Al_In in cubic In₂O₃ (Wyckoff 8a site with 6 O neighbours, mean distance 2.18 Å, chemical potentials set to the elemental phases) was studied in DFT-HSE06 (remark: not checked against measurements), where its defect formation energy with EF halfway between the VBM and CBM equals -2.90 eV, its defect charge state q (EF at midgap) equals 0.00 e, its formation energy (charge +2, Fermi level at VBM) equals -3.92 eV and its formation energy (charge 0, Fermi level at VBM) equals -2.90 eV.

Interstitial O in TaC (Fm-3m) (most stable site, O next to 1 C, O taken from O2 gas) was studied in r2SCAN+rVV10 on rescaled r2SCAN geometries (remark: not checked against measurements), where its heat of solution without zero-point correction equals 1.92 eV and its ΔE_sol (with r2SCAN ZPE correction) equals 1.99 eV.

An N atom (in a molecule with no bond to the surface; bonded to H and 2 C; donating an H bond to O) of intact adsorbed pyrrole on OH-terminated amorphous Al₂O₃ (7.2 OH nm⁻²) (areal coverage of 0.90 per square nanometer) was studied in r2SCAN on r2SCAN+rVV10 geometries (remark: one small patch, and a learned potential made the glass; the surface is metastable, as it has a lower form; a bond of the surface opens), where its Bader charge on N in the ground state equals -1.40 e, its q_Bader(N) with the core hole (hole charge included) equals -1.28 e and its increase in the adsorbate's Bader electron population with the core hole (an overestimate of the charge transfer) equals 0.10.

Within DFT-PBEsol, diffusion of the O self-interstitial along the Σ5 (210)[001] symmetric tilt grain boundary in rock-salt MgO (charge -2) (remark: not checked against measurements; no finite-size charge correction) is found to have an activation energy for migration along [001] of 0.10 eV, an activation energy for migration along [12̄0] of 1.63 eV and a lowest-direction migration energy relative to bulk of -0.22 eV.

the HfCl₄···Si(OH)(NH₂)₃ reactant complex leading to Hf(OSi(NH₂)₃)Cl₃ and HCl in the gas phase (singlet; second reactant: a molecular model of a silanol on nitride; surface modeled: silicon nitride) was studied in ωB97X-D3(BJ), where its H–Cl distance (bond formed in the reaction) equals 3.15 angstrom and its Mayer bond order of the H–Cl bond formed in the reaction equals 0.00.

Within transition-state theory on r2SCAN+rVV10, the reaction HfCp(OMe)3 → Hf(C5H5)(OMe)2* + OMe* (HfCp(OMe)3 = (cyclopentadienyl)trimethoxohafnium) on pristine W(110) (cell footprint 1.13 nm², gas pressure set to 10 Pa) (remark: this method missed its lab check on sticking probabilities) is found to have a base-10 logarithm of the Arrhenius A factor for reaction from the adsorbed precursor state in s⁻¹ at 250 °C of 13.1 and a common logarithm of the forward reaction rate coefficient (per second, from the adsorbed state) at 250 °C of 7.9.

H_i defect in amorphous In-Zn oxide, cation ratio In:Zn = 1:5 (q = -1, d(H–Zn) = 1.58, 1.81, 2.16 Å, shortest d(H–O) = 2.40 Å) was studied in DFT-r2SCAN (remark: a learned potential made the glass; this method's wavenumbers just missed their lab check), where its ω_max of H (harmonic) equals 1651 cm-1 and its QB(H) equals -0.41 e.

polar orthorhombic (Pca21) Hf₀.₅Zr₀.₅O₂ with Gd on 6.25% of the cation sites and compensating vacancies on 1.56% of the O sites (biaxially strained (-2%) (001) film, single Hf₁₅Zr₁₅Gd₂O₆₃ SQS, coherent polarization reversal through the tetragonal structure) was studied in r2SCAN+rVV10 (remark: not checked against measurements), where its energy barrier for polarization reversal equals 47.7 meV per formula unit, its energy of the polarization-reversed state with respect to the starting state, for a fixed dopant arrangement equals 24.6 meV per formula unit and its ½ΔP on switching, c-axis component equals 54.0 μC/cm2.